Calculated properties

Task: estimate the optB88-vdW//rev-vdW-DF2 result for the reaction Mo(cyclo[CCHCHCHCHCH])* → Mo* + cyclo[CCHCHCHCHCH]* on Mo(321) precovered with 7.2 C per nm² (A = 1.11 nm²) (remark: this method puts whole depositions too far uphill; the surface itself rearranges; the layer rearranges into a higher form than its reference, and a lower one may exist).
Answer: reaction energy with each species adsorbed separately -0.17 eV

Q: What does r2SCAN+rVV10 give for the etch step F2(g) → F (on a further Si and a further Si) + F (on the site's own Si), with the surface's Si-Si parted (the first reaction of F2 near the Si-Si dimer bond of (*Ge)2(*SiH)SiH; Ge in place of two of the site's Si neighbours) on Si(100) 2×1 with both atoms of every dimer bearing one H (cell area 1.18 nm²) (remark: not checked against measurements)?
A: The reaction energy ΔEr from the isolated reactants to the product is -6.13 eV.

Task: estimate the optB88-vdW//r2SCAN+rVV10 result for the reaction OH* + AcOH → OAc* + H2O (AcOH = acetic acid) on amorphous WO3 with 4.1 OH/nm² (model of the native oxide on W) (supercell area of 1.46 nm²) (remark: not checked against measurements; one patch of a glass that a learned potential made).
Answer: E(separated products) − E(separated reactants) -0.26 eV

Task: estimate the RPBE//rev-vdW-DF2 result for the decomposition of adsorbed cyclo[CH(SiCl)CHCHCHCH] to adsorbed cyclo[CH(Si)CHCHCHCH] and adsorbed Cl on Si-terminated PtSi(011) (cell axes b < a < c) (remark: not checked against measurements).
Answer: reaction energy with each species adsorbed separately -0.32 eV

Task: estimate the rev-vdW-DF2 result for Cu(acac)2* + O* → Cu(CH3C(O)CHC(CH2)O)(acac)* + OH* on Cu(111) (acac: acetylacetonate) (remark: this method puts whole depositions too far uphill).
Answer: reaction energy with each species adsorbed separately -0.40 eV

Q: What does r2SCAN+rVV10//rev-vdW-DF2 give for the reaction Al(CH3)2Cl* → Al(CH3)2* + Cl* on Al-terminated γ-TiAl(110) (remark: this method puts whole depositions too far uphill; the slab's lower magnetic state isn't used)?
A: The reaction energy with each species adsorbed separately is 0.50 eV.

Task: estimate the RPBE//rev-vdW-DF2 result for the reaction CNH* → CN* + H* on Al/Ni-terminated NiAl(110) (remark: not checked against measurements).
Answer: reaction energy with each species adsorbed separately -0.08 eV

Task: estimate the RPBE//rev-vdW-DF2 result for the reaction SiFCH3* → SiCH3* + F* on Si-terminated TaSi2(10-12) (remark: not checked against measurements).
Answer: reaction energy with each species adsorbed separately -0.29 eV

Task: estimate the RPBE//rev-vdW-DF2 result for the reaction CN* → C* + N* on Al/Ir-terminated IrAl(110) (remark: not checked against measurements).
Answer: reaction energy with each species adsorbed separately 1.66 eV

Task: estimate the optB88-vdW//r2SCAN+rVV10 result for the reaction [C4H9S]* + HfCl4 → Cl* + [C4H9S]HfCl3 at a full inhibitor layer of butanethiol (bound by BuSH + OH* → C4H9S* + H2O; 2.7 per nm²) on a-TiO2 slab with 4.1 surface OH per nm² (supercell area of 1.46 nm²) (remark: not checked against measurements; one patch of a glass that a learned potential made).
Answer: E(separated products) − E(separated reactants) 0.68 eV

Task: estimate the r2SCAN+rVV10//rev-vdW-DF2 result for the reaction Mo(N(CH3)2)* → Mo(CH3NCH2)* + H* on Si-terminated tetragonal MoSi2(112) (remark: this method puts whole depositions too far uphill).
Answer: reaction energy with each species adsorbed separately -0.24 eV

Q: What does ωB97M-V//r2SCAN+rVV10 give for the reaction Al-O-H* + Hf(NMe2)4 → Al-O-Hf(NMe2)3* + HNMe2 (next cycle's ligand exchange; following O-H* + AlMe3 → O-AlMe2* + CH4 and then O-AlMe2* + H2O → O-AlMe(OH)* + CH4 and then O-AlMe(OH)* + H2O → O-Al(OH)2* + CH4; the grafted Al is bonded to one O and one OH of the surface) on α-cristobalite SiO2(101) with 4.9 Q3 silanols (single Si-OH) per nm² (surface supercell of 1.63 nm²) (remark: not checked against measurements; other bonds change too)?
A: The E(separated products) − E(separated reactants) is -0.74 eV, the energy of the adsorbed products relative to the separated reactants, before desorption is -2.37 eV and the energy needed to release the adsorbed product into the gas phase is 1.63 eV.

Q: What does rev-vdW-DF2 give for the surface reaction Ti(NH2)I3(ads) + H(ads) → Ti(NH2)I2(ads) + HI(ads) on N/Ti-terminated TiN(100) (remark: this method puts whole depositions too far uphill)?
A: The reaction energy with each species adsorbed separately is 1.91 eV.

Task: estimate the rev-vdW-DF2 result for splitting of chemisorbed SiClI2 into adsorbed SiClI and an iodine adatom on Si-terminated CoSi2(111) (remark: not checked against measurements).
Answer: reaction energy with each species adsorbed separately -0.40 eV

Task: estimate the rev-vdW-DF2//r2SCAN+rVV10 result for the reaction HfCp(NMe2)3 → C11H22HfN3* + H* (by C-H scission; HfCp(NMe2)3 = (cyclopentadienyl)tris(dimethylamido)hafnium) at a full inhibitor layer of hexafluoroacetylacetone (enol) (bound by Hhfac → C5HO2F6* + ½ H2; 2.5 per nm²), less one molecule per cell, on bare Ru(0001) (1.57 nm² cell) (remark: not checked against measurements; a product has no bond to the surface, and might desorb).
Answer: reaction energy to the adsorbed products, relative to the separated reactants -1.77 eV

Task: estimate the optB88-vdW//r2SCAN+rVV10 result for the reaction Ru(EtCp)2 → C14H17Ru* + H* (by C-H scission; Ru(EtCp)2 = bis(ethylcyclopentadienyl)ruthenium) at a full inhibitor layer of bis(dimethylamino)dimethylsilane (bound by SiMe2(NMe2)2 → SiC4H12N* + C2H6N*; 1.3 per nm²) on bare W(110) surface (supercell area of 1.48 nm²) (remark: not checked against measurements; the inhibitors move aside, over an unknown barrier).
Answer: reaction energy to the adsorbed products, relative to the separated reactants -0.15 eV

Q: What does HSE06-D3(BJ)//r2SCAN+rVV10 give for the etch step *Hf + *OH + HCl(g) + H2O(g) → *Hf-Cl + H2O(g) + H2O(g) (HCl turning OH into H2O, with H2O as the proton's relay) on aminated monoclinic HfO2(001) surface carrying 3.8 μ-NH2 and 3.8 μ-OH groups per nm² (cell area 1.06 nm²) (remark: not checked against measurements; other bonds change too; the surface is metastable, as it has a lower form)?
A: The energy of reaction between the separated reactants and the separated products is 0.58 eV, the ΔE from separated reactants to adsorbed products, prior to desorption is -1.93 eV and the ΔE_des for both gaseous products is 2.51 eV.

Q: What does r2SCAN on r2SCAN+rVV10 geometries give for the reaction Si-N + H2O → Si-OH + H-N of one molecule with one Si-N bond in Hf2Si2O5N2 in non-crystalline form (at one 1.78 Å bond picked for a low transition state and for a low product, with the attacked Si bonded to 3 O and 1 N, and the leaving N to 3 Si at angles of 116° and 120° to the bond) (remark: the same calculation in r2SCAN+rVV10 missed its lab check on reaction energies; a learned potential made the glass; the search is unsure in glasses with a metal)?
A: The reaction energy ΔE referenced to the isolated molecule and the bare glass, negative if favorable is -2.15 eV.

Q: What does optB88-vdW//rev-vdW-DF2 give for splitting of chemisorbed CH3CH2CHC into adsorbed CH3CHCHC and a hydrogen adatom on Al-terminated Al3Ti(110) (remark: not checked against measurements)?
A: The reaction energy with each species adsorbed separately is 0.29 eV.

Task: estimate the r2SCAN+rVV10//rev-vdW-DF2 result for the reaction Ir(EtCp)(chd)* → Ir(chd)* + (EtCp)* on Ir(211) (chd: 1,3-cyclohexadiene) (remark: this method puts whole depositions too far uphill).
Answer: reaction energy with each species adsorbed separately -1.47 eV

Q: What does RPBE//rev-vdW-DF2 give for the reaction Ti(CH3)2Cp2* → Ti(CH3)Cp2* + CH3* on Si-terminated C49-TiSi2(021) (axes a < c < b) (remark: this method puts whole depositions too far uphill)?
A: The reaction energy with each species adsorbed separately is -0.62 eV.

Task: estimate the r2SCAN+rVV10//rev-vdW-DF2 result for the dissociation step *cyclo[C(CH2CH3)(SiCl2)CHCHCHCH] → *C5H4Et + *SiCl2 on IrSi(011) (Si-terminated, axes b < a < c) (remark: not checked against measurements).
Answer: reaction energy with each species adsorbed separately 0.15 eV

Task: estimate the rev-vdW-DF2 result for the reaction CCHCHCCCHO* → CCHCHCCCO* + H* on Rh(211) (remark: not checked against measurements).
Answer: reaction energy with each species adsorbed separately 0.04 eV

Q: What does RPBE//rev-vdW-DF2 give for scission of chemisorbed Ni(CH2CHCH) into adsorbed Ni and adsorbed CH2CHCH on Si-terminated NiSi2(111) (remark: this method puts whole depositions too far uphill)?
A: The reaction energy with each species adsorbed separately is -0.48 eV.

Task: estimate the RPBE//r2SCAN+rVV10 result for the reaction SiH2CH3* + H* → SiH2* + CH4(g) (elimination from an adsorbed fragment; the group's CH3 leaves with the other site's H) at the two atoms of one dimer (Ge-SiH2CH3 and Ge-H) on Si(001)-(2×1) with all other surface sites capped by H (surface supercell of 2.36 nm²) (remark: not checked against measurements; the path's product lies well above the lowest).
Answer: net reaction energy to the desorbed, separated products 1.46 eV, reaction energy, final state = products on the surface before desorption 1.54 eV and energy needed to release the adsorbed product into the gas phase -0.08 eV

Q: What does r2SCAN+rVV10 give for the reaction CH3* + H* → CH4(g) (recombinative desorption) at the two atoms of one dimer (Ge-CH3 and Ge-H) on otherwise H-covered Ge(001)-2×1 (2.56 nm² cell) (remark: not checked against measurements)?
A: The net reaction energy to the desorbed, separated products is 1.05 eV, the reaction energy, final state = products on the surface before desorption is 0.89 eV and the energy needed to release the adsorbed product into the gas phase is 0.16 eV.

Task: estimate the rev-vdW-DF2//r2SCAN+rVV10 result for the reaction CH3* + H* → CH4(g) (recombinative desorption) at two neighbouring top atoms (Ga-CH3 and Ga-H) on otherwise H-terminated GaN(0001) under −1.5% in-plane strain (H coverage of 3/4 monolayer, surface supercell of 1.02 nm²) (remark: not checked against measurements).
Answer: net reaction energy to the desorbed, separated products 1.94 eV, reaction energy, final state = products on the surface before desorption 1.80 eV and energy needed to release the adsorbed product into the gas phase 0.14 eV

Q: What does rev-vdW-DF2 give for the Langmuir–Hinshelwood reaction between Al(CH3CH(CH2)CH3)3* and RhCl3* yielding Al(CH3CH(CH2)CH3)3Cl* and RhCl2* on the Al/Rh-terminated RhAl(110) slab (remark: this method puts whole depositions too far uphill)?
A: The reaction energy with each species adsorbed separately is -0.55 eV.

Task: estimate the optB88-vdW//rev-vdW-DF2 result for splitting of chemisorbed CHOH into adsorbed HCO and a hydrogen adatom on Si-terminated Mo3Si(110) (remark: not checked against measurements).
Answer: reaction energy with each species adsorbed separately -0.03 eV

Q: What does r2SCAN+rVV10//rev-vdW-DF2 give for cyclo[CH(SiI2)CHCHCHCH]_ads → Cp_ads + SiI2_ads on the Si-terminated (011) facet of RhSi (MnP prototype, cell axes b < a < c) (remark: not checked against measurements)?
A: The reaction energy with each species adsorbed separately is 0.84 eV.

Task: estimate the optB88-vdW//rev-vdW-DF2 result for the reaction WF6* + SiI3* → WF5* + SiFI3* on the Si-terminated tetragonal WSi2(112) surface (remark: this method puts whole depositions too far uphill).
Answer: reaction energy with each species adsorbed separately 0.24 eV

Q: What does r2SCAN+rVV10 give for the reaction Ti-O + H2O → Ti-OH + H-O of one molecule with one Ti-O bond in amorphous SrTiO3 (at one 1.76 Å bond picked for a low transition state, with the attacked Ti bonded to 5 O, and the leaving O to 1 Ti and 2 Sr at angles of 96° and 141° to the bond) (remark: this method missed its lab check on reaction energies; a learned potential made the glass; other bonds change too; the search is unsure in glasses with a metal; the attacked bond doesn't fully break)?
A: The reaction energy ΔE referenced to the isolated molecule and the bare glass, negative if favorable is -1.05 eV.